Computed values

## Sb2Se2Te [No. 160], rhenium incorporated on the antimony sublattice (Re_Sb) (next to 6 Se), dopant: Re, 7.14%
rVV10 results
calculated gap between filled and empty levels: 0.000 eV

## In2GaPAs2 [No. 6], neutral indium on the gallium site (In_Ga) (next to 3 As and 1 P), 24 atoms per supercell
vdW-DF3-opt2 results
calculated gap between filled and empty levels: 0.000 eV

## WCl3Br [No. 71], neutral chlorine on the bromine site (Cl_Br), 30 atoms per supercell
B3PW91 results
calculated gap between filled and empty levels: 1.480 eV

## ordered In0.75Ga0.25As [No. 156], tin incorporated on the gallium sublattice (Sn_Ga), sublattice concentration 1/4
r²SCAN+rVV10 results
calculated gap between filled and empty levels: 0.000 eV

## Y2VPO8 [No. 119], fluorine incorporated on the oxygen sublattice (F_O) (next to 1 P), sublattice concentration 1/24
DD-r²SCANH results
calculated gap between filled and empty levels: 3.267 eV
net spin moment of the cell: 1 μB
largest spin moment on one atom: 0.793 μB

## yttrium sulfide (Y8S7) [No. 139], scandium incorporated on the yttrium sublattice (Sc_Y) (6-fold site), sublattice concentration 1/16
SOGGA results
calculated gap between filled and empty levels: 0.000 eV

## indium gallium phosphide (InGa2P3) [No. 3], neutral phosphorus on the indium site (P_In), 24 atoms per supercell
PBEsol results
calculated gap between filled and empty levels: 0.000 eV

## 6H-ZnS [No. 186], silicon incorporated on the sulfur sublattice (Si_S) (site 1 of 3), sublattice concentration 1/24
HSE06 results
calculated gap between filled and empty levels: 0.000 eV

## AgInSe2 [R-3m], C substituting for Se, 7.14% C
PBEsol results
calculated gap between filled and empty levels: 0.000 eV

## In4Ga4Se7Te [P1], Tl substituting for In (site 1 of 4), 1 in 8
rVV10 results
calculated gap between filled and empty levels: 0.026 eV

## intermetallic MgHfPt2Bi2 [No. 43], neutral magnesium on the platinum site (Mg_Pt), 24 atoms per supercell
HSE06 results
calculated gap between filled and empty levels: 0.000 eV

## ZnIn6GeN8 [No. 6]
rev-vdW-DF2 results
calculated gap between filled and empty levels: 0.033 eV

## 2H-ScCuO2, manganese incorporated on the copper sublattice (Mn_Cu), sublattice concentration 1/8
GW (G0W0@r²SCAN) results
calculated gap between filled and empty levels: 0.948 eV

## In5AlAs4Sb2 [No. 1], neutral arsenic vacancy (V_As) (site 1 of 4), 24 atoms per supercell
HSE06 results
calculated gap between filled and empty levels: 0.000 eV

## ordered Sn0.3125Ge0.4375Si0.25 [No. 156], gallium incorporated on the tin sublattice (Ga_Sn) (next to 4 Ge), sublattice concentration 1/15
r2SCAN results
calculated gap between filled and empty levels: 0.000 eV

## barium strontium gold oxide (Ba4SrAu2O8) [No. 139], neutral barium interstitial (Ba_i), 30 atoms per supercell
r²SCAN0 results
calculated gap between filled and empty levels: 2.005 eV
net spin moment of the cell: 2 μB
largest spin moment on one atom: 0.493 μB